Task: estimate the r2SCAN result for orthorhombic SrPd2Ga5 (Immm, No. 71).
Answer: density of states within about 0.4 eV of the Fermi level 0.296 states/eV per atom